DFT results

r2SCAN+rVV10 shifted to the HSE06 gap predicts that K2BeSe2 in Ibam, no. 72 has a direct optical absorption onset E_onset at 1 μm⁻¹ of 4.04 eV, a calculated absorption onset relative to the band gap of 0.27 eV, a direct optical absorption onset E_onset at 10 μm⁻¹ of 4.58 eV, an absorption coefficient at 589 nm from direct transitions of 0.00 per μm and an ideal solar cell efficiency for a 0.5 μm thick absorber with direct absorption only of 0.0 %.

r2SCAN shifted to the HSE06 gap gives Tl3AgMo2O8 in P-3m1 a direct optical absorption onset E_onset at 1 μm⁻¹ of 4.43 eV, a calculated absorption onset relative to the band gap of 0.24 eV, a direct optical absorption onset E_onset at 10 μm⁻¹ of 4.52 eV, an absorption coefficient at 589 nm from direct transitions of 0.00 per μm and an ideal solar cell efficiency for a 0.5 μm thick absorber with direct absorption only of 0.0 %.

r2SCAN shifted to the HSE06 gap predicts that Li5GaS4 in P21/m, no. 11 has a direct optical absorption onset E_onset at 1 μm⁻¹ of 4.21 eV, a calculated absorption onset relative to the band gap of 0.26 eV, a direct optical absorption onset E_onset at 10 μm⁻¹ of 4.95 eV, an absorption coefficient at 589 nm from direct transitions of 0.00 per μm and an ideal solar cell efficiency for a 0.5 μm thick absorber with direct absorption only of 0.0 %.

r2SCAN+U shifted to the HSE06 gap gives SrFe2(P2O7)2 in P-1, no. 2 a direct optical absorption onset E_onset at 1 μm⁻¹ of 4.09 eV, a calculated absorption onset relative to the band gap of 0.16 eV, a direct optical absorption onset E_onset at 10 μm⁻¹ of 4.17 eV, an absorption coefficient at 589 nm from direct transitions of 0.00 per μm and an ideal solar cell efficiency for a 0.5 μm thick absorber with direct absorption only of 0.0 %.

r2SCAN shifted to the HSE06 gap predicts that CdHf2TeO8 in Cmmm, no. 65 has a direct optical absorption onset E_onset at 1 μm⁻¹ of 4.72 eV, a calculated absorption onset relative to the band gap of 0.93 eV, a direct optical absorption onset E_onset at 10 μm⁻¹ of 5.05 eV, an absorption coefficient at 589 nm from direct transitions of 0.00 per μm and an ideal solar cell efficiency for a 0.5 μm thick absorber with direct absorption only of 0.0 %.

r2SCAN shifted to the HSE06 gap gives Li2ZnPdF8 in Cmmm, no. 65 a direct optical absorption onset E_onset at 1 μm⁻¹ of 3.65 eV, a calculated absorption onset relative to the band gap of 0.22 eV, a direct optical absorption onset E_onset at 10 μm⁻¹ of 4.63 eV, an absorption coefficient at 589 nm from direct transitions of 0.00 per μm and an ideal solar cell efficiency for a 0.5 μm thick absorber with direct absorption only of 0.4 %.

r2SCAN shifted to the HSE06 gap predicts that CaHf(BO3)2 in R-3, no. 148 has a direct optical absorption onset E_onset at 1 μm⁻¹ of 7.04 eV, a calculated absorption onset relative to the band gap of 0.06 eV, a direct optical absorption onset E_onset at 10 μm⁻¹ of 7.62 eV, an absorption coefficient at 589 nm from direct transitions of 0.00 per μm and an ideal solar cell efficiency for a 0.5 μm thick absorber with direct absorption only of 0.0 %.

r2SCAN shifted to the HSE06 gap predicts that Eu2Be2GeO7 in P-421m has a direct optical absorption onset E_onset at 1 μm⁻¹ of 3.36 eV, a calculated absorption onset relative to the band gap of 0.01 eV, a direct optical absorption onset E_onset at 10 μm⁻¹ of 3.40 eV, an absorption coefficient at 589 nm from direct transitions of 0.00 per μm and an ideal solar cell efficiency for a 0.5 μm thick absorber with direct absorption only of 1.9 %.